Computed values

rev-vdW-DF2 gives the band of the antisymmetric Si-O stretch of O bonded to two Si (mixed with the O-C stretch of CH3 bonded to O; one mode per cell) at the reacting site after the step O-H* + Si(nPr)(OMe)3 → O-Si(OMe)3* + C3H8 on a-SiO2 (4.1 OH/nm²) (1.5 nm² cell) (remark: such values missed their lab check in r2SCAN+rVV10; one small patch, and a learned potential made the glass; the product may have lower forms) an ω_harm of 1098 cm^-1.